DFT results

1. tetragonal Hf₂Ag (I4/mmm): optB86b-vdW energy of formation -0.13 eV/atom
2. monoclinic Sc₄AlN₅ (C2/m): PBE (remark: doubtful: it includes the strain energy of another functional's geometry) energy of formation -1.93 eV/atom
3. LaPd2Si (R-3m): PET-OMat-S (machine-learned potential) energy of formation -0.84 eV/atom
4. monoclinic Hf₂ZrTi₃N₆ (Cm): rev-vdW-DF2 energy of formation -1.99 eV/atom